{"compound": "InGaZnO4 (amorphous, surface OH: 6.9 nm⁻²)", "system": "band of the W-F stretch of F bonded to W (mixed with the W-O stretch of OH bonded to Ga and W; skeletal bend at W bonded to five F and two O; the 3rd highest in wavenumber of 3 such; one mode per cell) at the reacting site before the step O-WF5* + H2O → O-WF4(OH)* + HF (earlier: WF6 binds at O-H and loses F as HF), lateral cell size 1.2 nm²", "method": "rev-vdW-DF2", "remark": "such values missed their lab check in r2SCAN+rVV10; one small patch, and a learned potential made the glass", "ω_harm [1/cm]": 468}
{"compound": "low-cristobalite SiO2(101) (single-silanol coverage: 4.9 nm⁻²)", "system": "band of the O-H stretch of hydrogen-bonded OH bonded to Ru and Si (one mode per cell) at the reacting site after the step O-Ru(C5H5)(CO)2* + H2O → O-Ru(OH)(CO)2* + CpH (earlier: RuCpEt(CO)2 binds at O-H and loses Et as C2H6), lateral cell size 1.6 nm²", "method": "rev-vdW-DF2", "remark": "such values missed their lab check in r2SCAN+rVV10; the product may have lower forms", "ω_harm [1/cm]": 3460}
{"compound": "hydroxylated α-Al2O3(0001) slab bearing 15.3 bridging OH per square nanometer of surface", "system": "band of the antisymmetric C-H stretch of CH3 bonded to N (the lower in wavenumber of 2 such; 2 modes per cell) at the reacting site before the step O-H* + O-SiMe2(NMe2)* → (O)2SiMe2* + HNMe2 (earlier: SiMe2(NMe2)2 binds at O-H and loses NMe2 as HNMe2), lateral cell size 1.4 nm²", "method": "GGA-PBEsol", "remark": "such values missed their lab check in r2SCAN+rVV10", "intensity-weighted mean harmonic frequency [1/cm]": 2934}
{"compound": "adsorbate-free Ru(0001)", "system": "band of the antisymmetric deformation of CH3 bonded to N (the lower in wavenumber of 2 such; 2 modes per cell) at the reacting site after the step SiMe3* → SiMe2* + Me* (earlier: SiMe3(NMe2) dissociates at its bond to NMe2), lateral cell size 1.0 nm²", "method": "rev-vdW-DF2", "remark": "such values missed their lab check in r2SCAN+rVV10; the product may have lower forms", "intensity-weighted mean harmonic frequency [1/cm]": 1345}